First-principles data

- SnSi4 (R3m): SevenNet-0 (machine-learned potential) atomic volume 22.8 Å3/atom
- NiCu2Al (Cmmm), +1.5% (010) biaxial strain: GGA-PBE atomic volume 12.4 Å3/atom
- Zn2AsBr (P3m1), -3% (11-20) biaxial strain: LDA atomic volume 22.9 Å3/atom
- Sr2NbTiO6 (P4/mmm): LDA atomic volume 12.1 Å3/atom
- Ga4Al2PAs5 (Cm), -1.5% (100) biaxial strain: PET-OMat-S (machine-learned potential) atomic volume 22.7 Å3/atom
- Hf2Si2SO7 (Cm): SevenNet-l3i5 (machine-learned potential) atomic volume 12.6 Å3/atom
- PbIn2ZrO6 (R32): SevenNet-l3i5+D3(BJ) (machine-learned potential) atomic volume 13.6 Å3/atom
- Cd2SSe (Cm), Cm order with 44% unlike pairs: PET-OMAD-S (machine-learned potential) atomic volume 26.4 Å3/atom
- Mg3Zn2CdS3Se3 (P31m), +2.4% [0001] uniaxial strain: GGA-PBEsol atomic volume 23.6 Å3/atom
- Pb3ZrTi2O9 (Pmm2), +2% (001) biaxial strain: PET-MAD-S 1.6 (machine-learned potential) atomic volume 13.7 Å3/atom
- WNi2Al (Fm-3m), pressure: 4 GPa: GGA-PBEsol atomic volume 12.3 Å3/atom
- PdNi3Ag2Sn2 (Pm): GGA-PBEsol atomic volume 14.8 Å3/atom
- CdZn2P2 (P-42m): GGA-PBEsol atomic volume 19.4 Å3/atom
- NbCo6Ge4Si2 (P-6m2): r²SCAN atomic volume 12.3 Å3/atom
- InGaSbAs (P3m1): optB88-vdW atomic volume 30.4 Å3/atom
- In2NP (P3m1): GGA-PBE atomic volume 21.0 Å3/atom